Calculated properties

Task: estimate the DFT-r2SCAN result for ordered Ba1.5Ca0.5WO3F4 in P1 (remark: doubtful: it includes the strain energy of another functional's geometry).
Answer: formation energy -3.41 eV/atom

Task: estimate the DFT-PBEsol result for MgLa2NbO6 in R-3.
Answer: elastic constant C33 233.5 GPa, elastic constant C44 32.49 GPa, Poisson's ratio (Hill average) 0.357, longitudinal speed of sound in a polycrystal 5.868 km/s, transverse speed of sound in a polycrystal 2.769 km/s and elastic Debye temperature 399.7 K

Task: estimate the MS1 result for a nanosheet of AsP in P2_1/m (number of layers: 1).
Answer: electron affinity 3.84 eV

Task: estimate the OFR2 result for a neutral Si vacancy in Sr2CuSi in R3m (supercell of 28 atoms).
Answer: density of states within about 0.4 eV of the Fermi level 0.678 states/eV per atom